DFT results

We ran rev-vdW-DF2 on O on Sb's site in free-standing monolayer antimonene (buckled honeycomb) and found that its q at EF = E_VBM + Eg/2 is 0.00 e.

We ran r2SCAN+rVV10 on HBr on non-crystalline SiO2 with 2.1 O–SiMe3 and 2.1 OH per nm² (undissociated, 0.69 molecules/nm²) (remark: one small patch, and a learned potential made the glass; the surface is metastable, as it has a lower form) and found that its q_ads (Bader, net) is -0.02 e and its vacuum-level change caused by the adsorbate is 0.19 eV.

We ran GGA-PBEsol on barium-doped HfO2 in the polar Pca2_1 phase, Ba on 3.12% of cation sites with compensating V_O on 1.56% of O sites ((111) layer under equibiaxial strain of +3%, one Hf31BaO63 special quasi-random cell, domain-wall-free switching through Pbcm with oxygen displaced across the cation layers) (remark: the same calculation in r2SCAN+rVV10 missed its lab check; real films switch at far lower fields) and found that its intrinsic coercive field from the maximum slope of the switching path, forward is 20.0 MV/cm and its backward-switching intrinsic Ec, from the steepest gradient of the energy–polarization path is 17.1 MV/cm.

When the decomposition of surface-bound HCO to surface-bound CH and oxygen adatom on Co(0001) is calculated with optB88-vdW//rev-vdW-DF2 (remark: not checked against measurements), the reaction energy with each species adsorbed separately is -0.83 eV.

When the reaction Si-H + HF → Si-F + H2 of one molecule with one Si-H bond in amorphous Si44N62H26 (a model of SiN:H at 20 at.% H concentration) (site-averaged over 3 representative bonds) is calculated with r2SCAN+rVV10 (remark: this method missed its lab check on reaction energies; the glass is a bond-switching model), the reaction energy ΔE (from the isolated molecule and bare glass, byproduct released as gas, negative if favorable) is -1.50 eV.

When Mg substituting for Cu at the (101)[010] symmetric tilt grain boundary in θ-CuAl2 (1.08 solute atoms per nm²) is calculated with r²SCAN (remark: not checked against measurements; a lower structure of the clean boundary exists), the segregation energy at the most favorable site relative to the corresponding bulk CuAl2 site, negative if segregating is -0.36 eV.

We ran r2SCAN+rVV10 on the reaction Ni* + 2 F* + SiCl4(g) → Ni vacancy + NiFCl(g) + SiFCl3(g) at a top Ni atom (originally bonded to 5 F) on NiF2 (110) surface (periodic surface cell, 1.20 nm² in area) (remark: this method missed its lab check on which materials etch) and found that its ΔE_rxn per atom removed (overall reaction) is 4.53 eV.

When an interstitial silver atom (Ag_i) in diamond cubic Si (space group Fd-3m) (in the lowest-lying minimum on its diffusion path) is calculated with r²SCAN (remark: this method missed its lab check), the V_rel (q = +1, EF = VBM) is 14.2 Å3 and the V_rel (q = +1, EF = CBM) is 11.4 Å3.

When the gas-phase dissociative ionization e⁻ + SiH3(NMe2) → SiH2(NMe2)⁺ + H + 2 e⁻ is calculated with PBE0-D3(BJ)//ωB97X-D3(BJ) (remark: not checked against measurements), the 0 K thermochemical threshold energy is 9.94 eV.

When RhCl(CO)2 adsorbed on Rh(111) with an Cl precoverage of 3.0 nm⁻² (slab area 1.01 × 10⁻¹⁴ cm² per cell) is calculated with rev-vdW-DF2, the shortest Rh(adsorbate)–Rh(surface) bond length is 2.55 Å, the closest C(ads)–Rh(surf) contact is 1.95 Å, the closest Cl(ads)–Rh(surf) contact is 2.43 Å, the Rh-C bond length of the adsorbed species is 2.01 Å, the C-O bond length of the adsorbed species is 1.18 Å and the Rh-Cl bond length of the adsorbed species is 2.45 Å.

We ran RPBE on a pseudomorphic Al film on Ti(0001) (remark: the same calculation in r2SCAN+rVV10 missed its lab check on wetting; the slab's magnetism may be an artefact) and found that its differential formation energy per atom of monolayer 1, unstrained bulk metal reference (wetting if negative) is -0.71 eV, its ΔE per atom for adding monolayer 2 from unstrained bulk metal is -0.04 eV, its ΔE per atom for adding monolayer 3 from unstrained bulk metal is 0.03 eV, its γ(1 ML/substrate) − γ(bare substrate), with μ_metal = E_bulk is -1.49 J m-2, its energy released per atom on forming the first monolayer from free gas-phase atoms (positive if exothermic) is 3.87 eV and its ΔE_bury per atom (first ML beneath one substrate layer) is 0.25 eV.

We ran ωB97M-V//ωB97X-D3(BJ) on gas-phase negative ion formation via e⁻ + BClBr → BCl⁻ + Br (remark: not checked against measurements) and found that its 0 K thermochemical threshold energy is 2.65 eV.